Simulation summary

ωB97M-V//r²SCAN+rVV10 predicts that atomic Cl adsorbed on bare anatase TiO2(001) (coverage 0.78 per nm²) (remark: not checked against measurements; the real surface's reconstruction is left out; a bond of the surface opens) has an E_ads (negative for stable adsorption) of -1.37 eV and an adsorption energy using one-half the total energy of free Cl2 as the zero of -0.12 eV.

RPBE//rev-vdW-DF2 predicts that cyclo[CH(SiH3)CHCHCHCH] adsorbed on Si-terminated C49-TiSi2(021) (axes a < c < b) (remark: the same calculation in rev-vdW-DF2 missed its lab check) has an adsorption energy (negative values indicate binding) of -0.12 eV and a reaction energy to form it from the gases SiH4, CH4 and H2 of 6.55 eV.

r²SCAN+rVV10 predicts that atomic F adsorbed on fluorinated α-Al2O3(1-102), with 8.2 terminal F and 8.2 bridging F per nm² (coverage of 0.82 × 10¹⁴ cm⁻²) (remark: not checked against measurements; the gap nearly closes, so it's sensitive to the cell and method; the clean slab may have lower forms; the surface is metastable, as it has a lower form; a bond of the surface opens) has an E_ads (negative for stable adsorption) of -2.39 eV and an adsorption energy using one-half the total energy of free F2 as the zero of -1.52 eV.

r²SCAN+rVV10//rev-vdW-DF2 predicts that the WCl4 adsorbate on W(110) (remark: the same calculation in rev-vdW-DF2 missed its lab check) has an adsorption energy (negative values indicate binding) of -5.60 eV and an energy of formation from W(s), HCl(g) and H2(g) of -5.68 eV.

HSE06-D3//r²SCAN+rVV10 gives W(CO)6 adsorbed on dried amorphous SiO2, with strained, exposed Si and 1.4 free OH per nm² (coverage 0.69 per nm², intact) (remark: the same calculation in r2SCAN+rVV10 missed its lab check; one small patch, and a learned potential made the glass; the surface is metastable, as it has a lower form) an E_ads (negative for stable adsorption) of -0.80 eV.

HSE06-D3//r²SCAN+rVV10 gives HCl on mono-Br-terminated Si(100)-(2×1), both dimer atoms carrying one Br each (0.85 intact molecules per nm²) (remark: not checked against measurements) an E_ads (negative for stable adsorption) of -0.19 eV.

r²SCAN+rVV10//rev-vdW-DF2 predicts that adsorbed HCN on the silicon-terminated (210) surface of TiSi (indexed with b < c < a) (remark: the same calculation in rev-vdW-DF2 missed its lab check) has an adsorption energy (negative values indicate binding) of -1.92 eV and a reaction energy to form it from the gases CH4, NH3 and H2 of 1.66 eV.

rev-vdW-DF2 gives HfCp2Me2 adsorbed on TiN(111), with a full layer of NH in the places of the next N (coverage 1.08 per nm², intact) (remark: not checked against measurements; an idealized termination) an E_ads (negative for stable adsorption) of -0.67 eV.

r²SCAN+rVV10//rev-vdW-DF2 gives the PtF5 adsorbate on Pt(111) (remark: the same calculation in rev-vdW-DF2 missed its lab check) an adsorption energy (negative values indicate binding) of -4.24 eV and an energy of formation from Pt(s), HF(g) and H2(g) of 3.75 eV.

RPBE//rev-vdW-DF2 predicts that Al(Me-amd)(CH3)2 adsorbed on Al-terminated θ-CuAl2(001) (Me-amd: N,N'-dimethylacetamidinate) (remark: the same calculation in rev-vdW-DF2 missed its lab check; some starts fell apart, so it may be short-lived) has an adsorption energy (negative values indicate binding) of 0.00 eV and a formation energy referenced to solid Al and gas-phase CH4, NH3 and H2 of 5.63 eV.

r²SCAN+rVV10 predicts that C2H4/Ru(0001), clean surface (0.99 intact molecules per nm²) (remark: this method missed its lab check) has an E_ads (negative for stable adsorption) of -1.69 eV.

RPBE//rev-vdW-DF2 predicts that AlH2(CH2CHCH2) adsorbed on Al/Ni-terminated NiAl(110) (remark: the same calculation in rev-vdW-DF2 missed its lab check) has an adsorption energy (negative values indicate binding) of -1.29 eV and an energy of formation from Al(s), CH4(g) and H2(g) of 3.06 eV.

ωB97M-V//r²SCAN+rVV10 predicts that SiMe3(OMe) adsorbed on hydroxylated monoclinic HfO2(-111), with 2.3 terminal OH and 2.3 bridging OH per nm² (0.76 intact molecules per nm²) (remark: not checked against measurements; at best metastable, as a reacted form is lower in r2SCAN+rVV10) has an E_ads (negative for stable adsorption) of -1.46 eV.

RPBE gives NH2/Rh(111), clean surface (1.01 intact molecules per nm²) (remark: the same calculation in r2SCAN+rVV10 missed its lab check) an E_ads (negative for stable adsorption) of -2.42 eV.

RPBE-D3//r²SCAN+rVV10 predicts that MoOCl4 adsorbed on the clean m-WO3(001) surface (0.92 intact molecules per nm²) (remark: not checked against measurements) has an E_ads (negative for stable adsorption) of -0.78 eV.

RPBE//rev-vdW-DF2 predicts that CH3CHCH2* on γ-TiAl(110) with Al termination (remark: the same calculation in rev-vdW-DF2 missed its lab check) has an adsorption energy (negative values indicate binding) of 0.08 eV and a formation energy referenced to gas-phase CH4 and H2 of 3.12 eV.